{"compound": "wurtzite ZnO", "system": "interstitial Cr", "method": "r²SCAN", "QTAIM charge of the Cr atom with the defect in the +3 charge state [e]": 1.75}
{"compound": "HfO2", "space_group": "Pca21, orthorhombic", "system": "Cr on the Hf site", "method": "r²SCAN", "QTAIM charge of the Cr atom with the defect in the +2 charge state [e]": 2.28, "QTAIM charge of the Cr atom with the defect in the +1 charge state [e]": 2.19, "QTAIM charge of the Cr atom with the defect in the 0 charge state [e]": 2.07, "QTAIM charge of the Cr atom with the defect in the -1 charge state [e]": 1.88, "QTAIM charge of the Cr atom with the defect in the -2 charge state [e]": 1.50, "QTAIM charge of the Cr atom with the defect in the -4 charge state [e]": 0.86}
{"compound": "HfZrO4", "space_group": "Cmmm, orthorhombic", "system": "Cr on the Hf site", "method": "r²SCAN", "QTAIM charge of the Cr atom with the defect in the +2 charge state [e]": 2.30, "QTAIM charge of the Cr atom with the defect in the +1 charge state [e]": 2.21, "QTAIM charge of the Cr atom with the defect in the 0 charge state [e]": 2.11, "QTAIM charge of the Cr atom with the defect in the -1 charge state [e]": 1.91, "QTAIM charge of the Cr atom with the defect in the -2 charge state [e]": 1.58, "QTAIM charge of the Cr atom with the defect in the -3 charge state [e]": 1.45}
{"compound": "CuAu-ordered GaAlAs2", "system": "Cr on the Ga site, alloy with an ordered atomic arrangement", "method": "r²SCAN", "QTAIM charge of the Cr atom with the defect in the +1 charge state [e]": 1.04, "QTAIM charge of the Cr atom with the defect in the 0 charge state [e]": 1.02, "QTAIM charge of the Cr atom with the defect in the -1 charge state [e]": 0.93, "QTAIM charge of the Cr atom with the defect in the -2 charge state [e]": 0.76}
{"compound": "3R-MoS2", "system": "Cr on the Mo site", "method": "r2SCAN+rVV10", "QTAIM charge of the Cr atom with the defect in the 0 charge state [e]": 1.20, "QTAIM charge of the Cr atom with the defect in the -1 charge state [e]": 1.25}
{"compound": "α-SnO", "space_group": "P4/nmm", "system": "interstitial Cr", "method": "r2SCAN+rVV10", "remark": "this charge state isn't settled", "QTAIM charge of the Cr atom with the defect in the 0 charge state [e]": 1.36}
{"compound": "trigonal LiNbO3", "system": "interstitial Cr", "method": "r²SCAN", "QTAIM charge of the Cr atom with the defect in the +2 charge state [e]": 1.66}
{"compound": "ZB GaAs", "system": "Cr on the Ga site", "method": "r²SCAN", "QTAIM charge of the Cr atom with the defect in the +1 charge state [e]": 1.03, "QTAIM charge of the Cr atom with the defect in the 0 charge state [e]": 1.00, "QTAIM charge of the Cr atom with the defect in the -1 charge state [e]": 0.91}
{"compound": "clean Cr2O3(01-12) slab", "system": "top Cr atom (originally bonded to 5 O) carrying 1 SCH3 (the surface has 1 H on its O atoms), 1.32 nm² surface cell", "method": "r2SCAN+rVV10", "Bader charge on Cr [e]": 1.76, "total net charge on the ligands (Bader) [e]": -0.50, "outward relaxation of the Cr atom [Å]": 0.17, "minimum bond length of the Cr atom to the surface [Å]": 1.91, "number of surface bonds retained by the Cr atom": 5}
{"compound": "α-Al2O3", "space_group": "R-3c, rhombohedral", "system": "interstitial Cr", "method": "r²SCAN", "remark": "the guest may have taken a host atom's site", "QTAIM charge of the Cr atom with the defect in the +4 charge state [e]": 2.09, "QTAIM charge of the Cr atom with the defect in the +3 charge state [e]": 1.86}
{"compound": "FeSi-type RuSi", "space_group": "P213", "system": "interstitial Cr", "method": "r²SCAN", "remark": "this charge state isn't settled", "QTAIM charge of the Cr atom with the defect in the +2 charge state [e]": 0.13}
{"compound": "rutile TiO2", "system": "Cr on the Ti site", "method": "r²SCAN", "QTAIM charge of the Cr atom with the defect in the +2 charge state [e]": 2.30, "QTAIM charge of the Cr atom with the defect in the +1 charge state [e]": 2.21, "QTAIM charge of the Cr atom with the defect in the 0 charge state [e]": 2.11, "QTAIM charge of the Cr atom with the defect in the -1 charge state [e]": 1.91}
{"compound": "C", "space_group": "Fd-3m", "system": "interstitial Cr", "method": "r²SCAN", "remark": "this charge state isn't settled", "QTAIM charge of the Cr atom with the defect in the -2 charge state [e]": 1.06}
{"compound": "sinoite (Si2ON2)", "system": "Cr on the Si site", "method": "r²SCAN", "QTAIM charge of the Cr atom with the defect in the -4 charge state [e]": 1.18}
{"compound": "beta-Ga2O3", "system": "interstitial Cr", "method": "r²SCAN", "QTAIM charge of the Cr atom with the defect in the +4 charge state [e]": 2.08, "QTAIM charge of the Cr atom with the defect in the +3 charge state [e]": 1.84, "QTAIM charge of the Cr atom with the defect in the +1 charge state [e]": 1.04, "QTAIM charge of the Cr atom with the defect in the 0 charge state [e]": 1.09}
{"compound": "alpha-As2Te3", "space_group": "C2/m, monoclinic", "system": "Cr on the As site, Wyckoff position 4i, 6-fold coordinated by Te, average bond length 2.87 Å", "method": "r2SCAN+rVV10", "QTAIM charge of the Cr atom with the defect in the 0 charge state [e]": 1.00}
{"compound": "B4C", "space_group": "Cm, monoclinic", "system": "interstitial Cr", "method": "r²SCAN", "remark": "this charge state isn't settled", "QTAIM charge of the Cr atom with the defect in the +1 charge state [e]": 1.00, "QTAIM charge of the Cr atom with the defect in the -1 charge state [e]": 0.79}
{"compound": "GaAl7N8", "space_group": "Cm", "system": "Cr on Al's site, an ordered alloy, on the 4b site with 4 N neighbours at a mean 1.89 Å", "method": "r²SCAN", "QTAIM charge of the Cr atom with the defect in the +3 charge state [e]": 1.91, "QTAIM charge of the Cr atom with the defect in the +2 charge state [e]": 1.85, "QTAIM charge of the Cr atom with the defect in the +1 charge state [e]": 1.75, "QTAIM charge of the Cr atom with the defect in the 0 charge state [e]": 1.59, "QTAIM charge of the Cr atom with the defect in the -1 charge state [e]": 1.28, "QTAIM charge of the Cr atom with the defect in the -2 charge state [e]": 0.87}
{"compound": "ZnTe", "space_group": "F-43m", "system": "interstitial Cr", "method": "r2SCAN+rVV10", "remark": "the guest may have taken a host atom's site", "QTAIM charge of the Cr atom with the defect in the 0 charge state [e]": 0.79}
{"compound": "α-AlF3", "space_group": "R-3c", "system": "interstitial Cr", "method": "r²SCAN", "remark": "the guest may have taken a host atom's site; may be far off, from a poor partition", "QTAIM charge of the Cr atom with the defect in the +3 charge state [e]": 2.06, "QTAIM charge of the Cr atom with the defect in the -1 charge state [e]": 0.68, "QTAIM charge of the Cr atom with the defect in the -2 charge state [e]": -0.13}